DFT results

PBEsol run on ClCsI2Sn in Pmmm, biaxially strained by +1% in the (001) plane finished: longest distance from Sn to its first shell of neighbours = 2.744 Å, strain normal to the (001) plane = -0.732 %